Calculated properties

Compound; System; Theory; Remark; Result
nitrogen dangling bond with two Ga neighbours and one Al neighbour plus an added F atom, near the interface of Si3N4 grown on the polar faces of Al0.25Ga0.75N; 1.1 Å into the Al0.25Ga0.75N from its (000-1) nitrogen-face interface with Si3N4 (interface 2); HISS; "one site in one model; a lower structure may be missing; the passivant doesn't stay bonded at the defect; the defect moves or rebonds away from this site; its depth differs with its charge; the same calculation in HSE06 missed its lab check"; defect transition level (-1/-2) above E_V of Al0.25Ga0.75N 2.60 eV
Cl-decorated V_N near the interface between Al2O3 and Al0.25Ga0.75N(0001); 1.5 Å into the Al0.25Ga0.75N from its (0001) gallium-face interface with Al2O3 (interface 1); r2SCAN; "one site in one model; the same calculation in HSE06 missed its lab check"; defect transition level (+2/0) above E_V of Al0.25Ga0.75N 2.76 eV
Al_Si near the interface of the SiO2-capped polar faces of Al0.25Ga0.75N; N-face (000-1) Al0.25Ga0.75N/a-SiO2 interface 2, site 5.7 Å into the SiO2, bonded to 4 O; TASK; "one site in one model; the same calculation in HSE06 missed its lab check"; defect transition level (0/-1) above E_V of Al0.25Ga0.75N 0.20 eV